compound  space group  functional  elastic shear modulus [GPa]  Young's modulus of elasticity [GPa]  negative ratio of transverse to axial strain  ρ [g cm⁻³]  B [GPa]  A_U
BaSrPd2In2  P-3m1  r²SCAN  5.9  17.0  0.43  6.47  35.8  6.9